We ran ωB97X-D3(BJ) on the product complex (PC) for the silylation Al(CH3)2Cl(g) + SiH4(g) → Al(SiH3)(CH3)2(g) + HCl(g) (singlet state) and found that its entropy change from the isolated reactants at 298 K and 1 bar is -110.3 J/(mol K) and its Hirshfeld charge of the first reactant fragment is 0.03 e. We ran ωB97M-V with measured sublimation enthalpies and rev-vdW-DF2's formation energy of the solid on the reaction Co(acac)3(g) + AlH(CH3)2(g) → CoAl(s) + 11/5 CH2CCHCCH(g) + 6 CO(g) + 48/5 H2(g) (acac: acetylacetonate) (remark: this method missed its lab check) and found that its ΔH_rxn(298 K) is 14.33 eV. We ran DFT-r2SCAN on As on O's site in monoclinic ZrO2 (P21/c) (charge +1, on the O site with 3 Zr at 2.05 to 2.16 Å) (remark: such values missed their lab check) and found that its initial-state shift in O 1s core-electron binding energy (ΔCEBE) from its perfect-crystal value, for a single atom 4.5 Å from the defect center is 0.45 eV. When a Ga atom (with a share of the trapped electrons; neighbours O at 1.86, 1.89 and 1.90 Å; nearest metal In at 2.59 Å; 2.46 Å from the defect) at interstitial H (charge -1; as a hydroxyl; nearest metals Ga at 2.5 Å, In at 2.6 Å, In at 2.9 Å, Ga at 3.0 Å and In at 3.1 Å) in amorphous oxide of In and Ga in the atomic ratio 3:1 is calculated with HSE06 ΔSCF on r2SCAN geometries (remark: not checked against measurements; a learned potential made the glass; metals trap two of the electrons, and in HSE06 such forms are almost never as stable as charge +1; without the cell's charged background, about 0.2 eV higher per unit of positive charge), the gallium 2p core-level binding energy minus its mean value in the film without defects is -0.16 eV. When an In atom (bonded to 6 O at 2.03 to 2.36 Å) in In2O3 in the amorphous phase (quenched structure 1, no defects) is calculated with r2SCAN with semicore states (remark: such values missed their lab check, which had only other elements; a learned potential made the glass), the ¹¹⁵In NQCC (C_Q) is -287 MHz. We ran DFT-HSE06 on Au at an interstitial site (Au_i) in diamond-cubic Ge (Fd-3m) (remark: an unsure finite-size correction; a lower state may be missing; the guest may have taken a host atom's site; spin-orbit coupling matters here, and is left out; less sure for a partly filled d or f shell; this method missed its lab check) and found that its (+1/-1) level relative to the valence band maximum is 0.63 eV and its (+1/-1) level's depth below the conduction band minimum is 0.13 eV. We ran rev-vdW-DF2//r2SCAN+rVV10 on the removal of one surface atom as SiH(g) on H-passivated Si0.5Ge0.5(100)-2×1 (1 H/dimer atom) at an added O coverage of 13.1 atoms nm⁻² (A = 1.23 nm² per surface cell) (remark: not checked against measurements; a rebuilt layer, which a real surface needn't reach; an upper bound; one random arrangement of the alloy) and found that its energy required for removal at the least strongly held site found, any ligands being taken from the surface is 5.48 eV. We ran r2SCAN molecular dynamics on one impact of a neutral 25 eV He atom on bare (-111)-oriented monoclinic HfO2 surface (incident along the normal, aimed at a point 0.1 Å from the highest Hf atom, on a line that passes 1.69 Å from O at the top and 0.10 Å from Hf 0.9 Å below the top, slab at 0 K, depths below the host's highest atom, negative above it) (remark: one trajectory, not a mean) and found that its E_kin of the slab at 13.4 fs is 2.07 eV, its E_kin of the slab at 15.4 fs is 2.02 eV, its E_kin of the slab at 17.3 fs is 1.95 eV and its E_kin of the slab at 57.4 fs is 0.78 eV. When In2O3 (cubic, Ia-3) with 6.25% Nb occupancy of the In sublattice (1.9×10²¹ cm⁻³) (r2SCAN cell dimensions of the dopant-free crystal, periodic neutral dopants on 6-coordinate sites with O ligands, local point group 2, spin-orbit effects excluded) is calculated with LAK on r2SCAN geometries (remark: not checked against measurements; another form is close in energy, and other methods may prefer it), the Fermi level referenced to the CBM in the charged, jellium-compensated undoped cell with as many conduction electrons is 1.660 eV. When the gas-phase dissociative ionization e⁻ + GaMe(NMe3) → Ga(NMe3)⁺ + CH3 + 2 e⁻ is calculated with CCSD(T)//ωB97X-D3(BJ) (remark: not checked against measurements), the thermochemical reaction threshold ΔE(0 K) is 7.35 eV. We ran ωB97M-V/SMD//B3LYP-D4 on the third transition state in the aqueous cleavage of the Si-O bond of Si(CH3)(OH)2-OSiH3 (a cluster model of a low-k organosilicate) by HF (3 further explicit waters, etchant at 1 mol/L, associative path; at this point: Si-O breaks) and found that its Wiberg bond index of the Si–O bond to the leaving group is 0.17, its IAO atomic charge at the Si centre is 1.86 e and its intrinsic atomic orbital (IAO) charge of the departing oxygen is -0.88 e. We ran rev-vdW-DF2 on Ta in place of one Pt atom 4.0 Å below the Si-terminated PtSi(011) surface (axes b < a < c) (remark: this method missed its lab check on pure metals) and found that its Ta_Pt defect formation energy with chemical potentials from solid Ta and solid Pt is 1.12 eV. We ran r2SCAN ΔSCF on a Nb–Zn defect pair (NbSn–ZnSn) in rutile SnO2 (charge -1, atom: Nb with 6 O at 1.87 to 2.11 Å, part of the defect) (remark: such values missed their lab check, which had only other elements) and found that its Nb 3d core-level shift with respect to Nb_Sn in the +1 charge state is -1.20 eV, its Nb 3d initial-state CLS vs. Nb_Sn (q = +1) is -1.31 eV and its final-state contribution to the Nb 3d core-level shift relative to Nb on the Sn site in charge state +1 is 0.11 eV. When Hf0.5Zr0.5O2 in the antipolar orthorhombic Pbca structure with a non-compensated O vacancy content of 1.56% (per O site) (unstressed, disorder represented by a single Hf16Zr16O63 quasirandom cell) is calculated with r2SCAN+rVV10, the volume/cation is 33.20 Å³. We ran binary-encounter-Bethe (BEB) theory on Hartree-Fock orbitals with an ωB97M-V threshold on gaseous GeH2(CO) (name: carbonyldihydridogermanium) (remark: not checked against measurements) and found that its total EI cross section (70 eV) is 7.07 Å², its total EI cross section (100 eV) is 6.71 Å², its total EI cross section (200 eV) is 5.18 Å², its total EI cross section (500 eV) is 3.00 Å² and its total EI cross section (1000 eV) is 1.81 Å². We ran r2SCAN with HSE06 band edges on As on N's site in α-Si3N4 (P31c) (on the 6c site with 3 Si neighbours at a mean 1.73 Å, in the growth that favours it most, with chemical potentials relative to the elements of -0.09 eV for As and -2.11 eV for N) (remark: not converged with the cell's size; an unsure finite-size correction; not checked against measurements) and found that its defect formation energy at the valence band maximum (q = +4) is 1.74 eV and its defect formation energy at the valence band maximum (q = +3) is 1.87 eV. We ran DFT-r2SCAN on Li and Hf co-doped wurtzite AlN (4.17% and 8.33% of cation sites, respectively) (unstressed, disorder represented by a single Al42Hf4Li2N48 quasirandom cell) (remark: the same calculation in r2SCAN+rVV10 missed its lab check) and found that its thickness coupling coefficient kt² is 9.7 %. When the reaction SiCl2(g) + H* → SiHCl2* (insertion in a surface bond) at a surface Si atom on H-terminated Si(111) (lateral cell area of 1.15 nm²) is calculated with RPBE//r2SCAN+rVV10 (remark: not checked against measurements), the adsorption energy before reaction (negative if bound) is 0.10 eV and the reaction energy relative to the separated reactants is -1.08 eV. When an N atom (in C9H24HfN3; bonded to 2 C and Hf) of the adsorbed product of the step Hf(NEtMe)4 → Hf(NEtMe)3* + NEtMe* on bare TiN(100) (coverage 0.86 per nm²) is calculated with r2SCAN+rVV10 (remark: the product may have lower forms), the distance from N to its nearest bonded C neighbour is 1.45 Å, the largest bond length d(N–C) is 1.46 Å, the internuclear distance of the nitrogen-hafnium bond is 2.04 Å and the z coordinate relative to the highest non-hydrogen atom of the slab without adsorbate is 3.3 Å. We ran r2SCAN+rVV10 on wurtzite ZnO doped with Si (4.17% of cation sites), charge-compensated by cation vacancies (4.17% of cation sites) (unstressed, disorder represented by a single Zn44Si2O48 quasirandom cell) (remark: not checked against measurements) and found that its thickness coupling coefficient kt² is 8.4 %. When yttrium-doped wurtzite AlN (50% of cation sites) (unstressed, disorder represented by a single Al24Y24N48 quasirandom cell) is calculated with DFT-PBEsol (remark: the same calculation in r2SCAN+rVV10 missed its lab check), the thickness coupling coefficient kt² is 23.8 %. We ran DFT-r2SCAN on a Ga atom (bonded to 4 O at 1.81 to 1.85 Å) in amorphous Ga2O3 (defect-free, quenched sample 2) (remark: such values missed their lab check; a learned potential made the glass) and found that its nuclear quadrupole coupling constant C_Q of ⁷¹Ga is 17.9 MHz and its quadrupolar asymmetry parameter ηQ is 0.58. When an In atom (bonded to 5 O; 3.60 Å from the defect) at an O vacancy holding two H (charge 0; as two H on metals; the missing O was bonded to 2 In, 1 Ga and 1 Zn; nearest metals Ga at 2.1 Å, In at 2.2 Å, Zn at 2.3 Å, In at 2.5 Å and Zn at 3.2 Å) in InGaZnO4 in the amorphous phase is calculated with HSE06 on r2SCAN geometries (remark: such values missed their lab check, which had only other elements; a learned potential made the glass), the ¹¹⁵In NQCC (C_Q) is 146 MHz. When the gas-phase protolysis MoCp(CO)2(NO) + HCl → MoCl(CO)2(NO) + CpH is calculated with transition-state theory with Eckart tunneling on r2SCAN-D4//ωB97X-D3(BJ) (remark: the same calculation in ωB97M-V missed its lab check on rates), the log10(k∞/cm³ molecule⁻¹ s⁻¹) at 100 °C is -26.7, the log10(k∞/cm³ molecule⁻¹ s⁻¹) at 200 °C is -24.0, the log10(k∞/cm³ molecule⁻¹ s⁻¹) at 300 °C is -22.2 and the log10(k∞/cm³ molecule⁻¹ s⁻¹) at 400 °C is -20.9.